We ran PBEsol on Ge substituting for N in a sheet of BN (1 in 16) and found that its ionization potential is 5.2 eV.